## C26H12Br4FeO2S12 [C2/c], +2% biaxial strain in the (001) plane, other dimensions held
HSE06+D3(BJ) results
largest on-site spin moment: 3.995 Bohr magnetons

## RhCuF6 [C2/m], C2/m order with 100% unlike pairs
DFT-r2SCAN results
largest on-site spin moment: 0.829 Bohr magnetons

## C10H2CuF12O4 [P-1], at 3 GPa
r2SCAN+D3(BJ)-ATM results
largest on-site spin moment: 0.660 Bohr magnetons

## Rb4OsO4 [C2/m]
HSEsol results
largest on-site spin moment: 1.372 Bohr magnetons

## CsK2Cr3Te6 [C2/m], spins ferromagnetic
LDA+U results
largest on-site spin moment: 3.387 Bohr magnetons

## silver chromium thiophosphate [P2/c]
HSE12s results
remark: not the ground state
largest on-site spin moment: 3.121 Bohr magnetons

## Ba2VO3 [C2/m]
AM05 results
largest on-site spin moment: 2.275 Bohr magnetons

## C8H32B6CrO2 [P21/c]
DD-PBE0 results
remark: not the ground state; doubtful: the run may have ended in a false, metastable or unconverged electronic or spin state
largest on-site spin moment: 1.978 Bohr magnetons

## CoSnF6 [I4/m], spins alternating (101) planes
HISS results
largest on-site spin moment: 2.748 Bohr magnetons

## Sr2CoN2O8 [C2/m], at 2 GPa
DFT-r2SCAN results
largest on-site spin moment: 2.605 Bohr magnetons

## rubidium manganese trichloride [P4/mbm], spins up-up-down
PBEsol+U results
largest on-site spin moment: 4.597 Bohr magnetons
relative total energy (ferromagnetic start = 0): -12.40 meV per Mn atom
measured: RbMnCl3 (phase not stated): ordered moment 4.2 μB (for Mn, 4.2 K, from (102) magnetic line, neutron diffraction)

## CoMn2VO6 [R3]
DFT-r2SCAN results
largest on-site spin moment: 3.988 Bohr magnetons

## Cs2FeF5 [P4/mmm]
DFT-PBEsol results
largest on-site spin moment: 4.064 Bohr magnetons

## Cu2CdSnO4 [C2]
r2SCAN+rVV10 results
largest on-site spin moment: 0.570 Bohr magnetons

## vanadium oxydibromide [Immm], spins alternating (001) planes
r2SCAN+D3(BJ) results
largest on-site spin moment: 1.118 Bohr magnetons
energy difference E − EFM (reference initialized as FM): -0.39 meV per V atom

## K2AgMnBr6 [C2/m], spins alternating (010) planes
DFT-r2SCAN results
largest on-site spin moment: 4.019 Bohr magnetons
energy difference ΔE with respect to the ferromagnetically initialised state: 86.37 meV per Mn atom

## ordered MoReS1.5Te2.5 [P3m1]
HSE03 results
largest on-site spin moment: 0.819 Bohr magnetons

## CrNiF6 [R-3], -1% biaxial strain in the (0001) plane
r2SCAN+rVV10 results
largest on-site spin moment: 1.823 Bohr magnetons
strain energy: 0.491 meV atom⁻¹
average in-plane stress (tensile positive): -0.721 GPa

## CuSnO2 [C2/m], -3% biaxial strain in the (010) plane
rVV10 results
largest on-site spin moment: 0.515 Bohr magnetons
strain energy: 9.723 meV atom⁻¹
average in-plane stress (tensile positive): -3.099 GPa

## RbLi2CrO4 [I-42m], spins alternating (101) planes
vdW-DF-cx results
largest on-site spin moment: 0.849 Bohr magnetons

## C4H12Br4CuN2 [C2/c], at 12 GPa
DFT (LDA) results
largest on-site spin moment: 0.377 Bohr magnetons

## Nb2MnSe4 [C2/m], spins alternating (110) planes
DFT-HSE06 results
largest on-site spin moment: 4.312 Bohr magnetons

## Li14Mn2O9 [P-3], +1% biaxial strain in the (0001) plane
DFT-HSE06 results
largest on-site spin moment: 4.079 Bohr magnetons
strain energy: 0.831 meV atom⁻¹
average in-plane stress (tensile positive): 1.416 GPa

## NiGeO3 [R-3], R-3 order with 62% unlike pairs
vdW-DF-C09 results
remark: not the ground state
largest on-site spin moment: 1.541 Bohr magnetons